Computed values

hybrid DFT (HSE06) predicts that the hydrogen interstitial (H<sub>i</sub>) in Al<sub>3</sub>As<sub>4</sub>Ga (space group #215) has a (+1/-1) CTL above the VBM of 1.08 eV and a (+1/-1) CTL below the CBM of 0.82 eV. r2SCAN with HSE06 band edges predicts that a phosphorus-for-selenium substitution (PSe) in BiRuSe (space group #14) has a (+1/-1) CTL above the VBM of 0.32 eV and a (+1/-1) CTL below the CBM of 0.62 eV. hybrid DFT (HSE06) gives antisite magnesium on the niobium sublattice (MgNb) in Mg<sub>2</sub>N<sub>3</sub>Nb (space group #15) a (-2/-3) CTL above the VBM of 0.92 eV and a (-2/-3) CTL below the CBM of 1.39 eV. hybrid DFT (HSE06) gives the lithium-lithium pair (Li<sub>Ga</sub>–Li<sub>i</sub>) in monoclinic gallium oxide (remark: the host may rearrange around Li_Ga–Li_i(+2)) a (+2/+1) CTL above the VBM of 0.66 eV and a (+2/+1) CTL below the CBM of 3.53 eV. r2SCAN with HSE06 band edges gives a lithium-for-calcium substitution (LiCa) in B<sub>3</sub>Ca<sub>5</sub>FO<sub>9</sub> (space group #8) (4b position, fractional coordinates 0.23, 0.18, 0.64) (remark: further charges may be stable) a (0/-1) CTL above the VBM of 1.72 eV and a (0/-1) CTL below the CBM of 4.33 eV. r2SCAN with HSE06 band edges gives a native hydrogen interstitial (H<sub>i</sub>) in H<sub>10</sub>Mg<sub>3</sub>Rb<sub>4</sub> (space group #64) a (+1/-1) CTL above the VBM of 2.66 eV and a (+1/-1) CTL below the CBM of 1.80 eV. PBE0 gives the magnesium-strontium pair (MgHf–SrHf) in HZO (space group #7) (chemically ordered alloy) (remark: the host may rearrange around Mg_Hf–Sr_Hf(-2)) a (0/-2) CTL above the VBM of 1.51 eV and a (-2/-4) CTL above the VBM of 2.39 eV. hybrid DFT (HSE06) gives antisite silver on the gallium sublattice (AgGa) in Ag<sub>2</sub>AlGaSe<sub>4</sub> (space group #82) (remark: further charges may be stable) a (0/-1) CTL above the VBM of 0.56 eV, a (0/-1) CTL below the CBM of 1.32 eV, a (-1/-2) CTL above the VBM of 1.08 eV and a (-1/-2) CTL below the CBM of 0.80 eV. hybrid DFT (HSE06) predicts that O on As's site in MgSiAsP (space group I212121) has a (+1/0) CTL above the VBM of 1.03 eV, a (+1/0) CTL below the CBM of 0.87 eV, a (0/-1) CTL above the VBM of 1.26 eV and a (0/-1) CTL below the CBM of 0.63 eV. hybrid DFT (HSE06) predicts that a native hydrogen interstitial (H<sub>i</sub>) in HLaPo (space group #187) has a (+1/-1) CTL above the VBM of 1.63 eV and a (+1/-1) CTL below the CBM of 0.60 eV. r2SCAN+rVV10 with HSE06 band edges predicts that a fluorine-for-selenium substitution (FSe) in SeSi<sub>2</sub> (space group #63) has a (0/-1) CTL above the VBM of 0.44 eV and a (0/-1) CTL below the CBM of 0.06 eV. r2SCAN with HSE06 band edges predicts that a germanium vacancy (VGe) in Cu<sub>2</sub>GeSe<sub>4</sub>Sr (space group #40) (remark: further charges may be stable) has a (-2/-3) CTL above the VBM of 1.48 eV and a (-2/-3) CTL below the CBM of 0.22 eV.